Computed values

CoPtNiAl₃ (P4/mmm), Li substituting for Ni, 1 out of 8 by SevenNet-0 (machine-learned potential) -> substitution energy E_sub 0.59 eV
Ga2AlSb3 (P63mc), (10-10) surface, 3.7 Å film by DFT (r2SCAN) -> surface energy γ 0.44 J m-2